amorphous InGaZnO4 surface with 6.9 OH groups per nm², band of the Hf-Cl stretch of Cl bonded to Hf (one mode per cell) at the reacting site after the step O-H* + O-HfCl3* → (O)2HfCl2* + HCl (earlier: HfCl4 binds at O-H and loses Cl as HCl), 1.2 nm² cell by r2SCAN+rVV10 (remark: one small patch, and a learned potential made the glass; the product may have lower forms) -> mean bond distance of the stretching bonds 2.371 Å, longitudinal Cartesian force constant between the bonded atoms 12.6 eV/Å²
ZnO, F incorporated on the O sublattice adjacent to N incorporated on the O sublattice (FO–NO), charge +1, Cs symmetry by PBEsol at r2SCAN's lattice -> average N–Zn bond length over 2 bonds to the defect N 1.898 Å, average F–Zn bond length over 3 bonds to the defect F 2.147 Å
gaseous CF3COOH, name: trifluoroacetic acid by binary-encounter-Bethe (BEB) theory on G0W0 levels//ωB97X-D3(BJ) (remark: not checked against measurements) -> total ionisation cross section σ_ion for 15 eV electrons 0.211 Å², total ionisation cross section σ_ion for 20 eV electrons 1.34 Å², total ionisation cross section σ_ion for 30 eV electrons 4.20 Å², total ionisation cross section σ_ion for 50 eV electrons 7.53 Å², total ionisation cross section σ_ion for 70 eV electrons 8.95 Å², total ionisation cross section σ_ion for 100 eV electrons 9.59 Å²
bare InAs(110), reaction Ti(NMe2)4 → Ti(NMe2)3* + NMe2* (dissociative adsorption), 1.57 nm² cell by HSE06-D3(BJ)//r2SCAN+rVV10 (remark: not checked against measurements) -> reactant adsorption energy (negative if bound) -1.51 eV, E_rxn (product vs. separated reactants) -1.22 eV